Simulation summary

| crystal | space group | method | optical absorption edge at 1 μm⁻¹ (direct transitions only) [eV] | theoretical onset–gap separation (E$_{onset}$ − E$_{gap}$) [eV] | optical absorption edge at 10 μm⁻¹ (direct transitions only) [eV] | coefficient of direct absorption for 589 nm light [per μm] | ideal solar conversion efficiency of a 0.5 micron thick PV cell without phonon-assisted absorption [%] |
|---|---|---|---|---|---|---|---|
| sodium calcium pyrophosphate (Na$_2$CaP$_2$O$_7$) | P-1, triclinic | r2SCAN shifted to the HSE06 gap | 7.82 | 0.90 | 8.66 | 0.00 | 0.0 |